(20$\bar{1}$)-oriented FeCr$_2$Te$_4$ surface (space group C2/m)
functional: r2SCAN
surface energy: 0.3 J/m2

MgHgO2 (space group R-3m)
functional: r2SCAN+rVV10
formation energy: -1.8 eV/atom

tsumgallite (gallium oxyhydroxide)
functional: HSE06
assured density-of-states mass of the electrons in HSE06: 0.32 mₑ
least vertical distance from the electrons' band to the next, near its edge, in HSE06, up to 5 eV: 2.27 eV

Zn3In (space group Cmcm)
functional: r2SCAN+rVV10
magnetic moment: 0.0 μB/atom

L12 Cu3Al (space group Pm-3m)
functional: r2SCAN
formation energy: -0.2 eV/atom
expt.: Cu3Al (phase not stated): formation enthalpy = -16.8 kcal/mol (298 K)

Ti3Nb2CN4 (space group R-3m)
functional: r2SCAN
density: 6.52 g/cm³
energy above competing phases: 50 meV/atom
cohesive energy: 6.88 eV/atom
states at Fermi level: 0.41 per eV per atom

La3AlO6 (space group Cmc21)
functional: HSE06
calculated least direct gap: 5.85 eV

(100)-oriented Ga$_4$Ti$_4$Ta$_3$NbO$_{24}$ surface (space group Pm)
functional: r2SCAN+rVV10
surface energy: 1.3 J/m2

Ti$_2$NbFe$_2$NiAs$_3$ (space group I$\bar{4}$m2)
functional: r2SCAN
formation energy: -0.7 eV/atom

MgZn2Al2Ge2 (space group P-3m1)
functional: PBEsol
bulk modulus: 64 GPa

HfTi$_2$TaN$_4$ (space group P$\bar{3}$m1)
functional: r2SCAN
spread of the superconducting gap over the Fermi surface in r2SCAN: 43 %
coherence length without defects in r2SCAN: 98 nm
London penetration depth without defects: 70 nm
product of λ and the phonons' mean square energy in r2SCAN: 892 meV²
logarithmic mean energy of the phonons that couple in r2SCAN: 30.5 meV

Al$_7$BN$_8$ (space group P3m1)
functional: r2SCAN
hydrostatic piezoelectric coefficient: 1.1 pC/N
least principal strain coefficient in a field along the polar axis: -1.9 pC/N
largest piezoelectric shear coefficient: 5.9 pC/N
largest coupling of a shear thickness vibration: 6.1 %

MgCdZnAs$_2$ (space group I4$_1$/acd)
functional: HSE06
calculated band gap: 1.2 eV

Be$_2$PH (space group P2$_1$/m)
functional: r2SCAN+rVV10
volume: 11 Å³/atom

SeOClF (space group Pca2$_1$)
functional: HSE06
calculated band gap: 4.9 eV

TmCoC$_2$ (space group Amm2)
functional: r2SCAN
formation energy: -0.4 eV/atom

Sc$_2$Te (space group Pnma)
functional: r2SCAN
density: 5.08 g/cm³
energy above competing phases: -7 meV/atom
cohesive energy: 4.37 eV/atom
states at Fermi level: 0.80 per eV per atom

LiLuO$_2$ (space group P3m1)
functional: r2SCAN
formation energy: -3.1 eV/atom

(10$\bar{1}$4)-oriented Nd$_3$Dy$_3$Pb$_2$C$_2$ surface (space group R$\bar{3}$m)
functional: r2SCAN
work function: 2.5 eV

Bi$_2$TiO$_5$ (space group Pnma), carriers: electrons
functional: HSE06 with spin-orbit coupling where it matters, at 300 K
density-of-states mass of the electrons in HSE06: 0.79 mₑ

AlIr$_5$V$_6$O$_{24}$ (space group Imm2)
functional: HSE06
magnetic moment: 0.0 μB/atom

Be2Ga4Sn2GeO14 (space group P1)
functional: HSE06
calculated band gap: 4.3 eV

MgPdO$_3$ (space group P2$_1$/c)
functional: r2SCAN+rVV10
magnetic moment: 0.0 μB/atom

LiLaInNbN4 (space group I-4)
functional: r2SCAN
volume: 15 Å³/atom